First-principles data

1. AgAlSi₂P₄ in Pmn2₁, No. 31: HSE06+D3 calculated bandgap 1.4 eV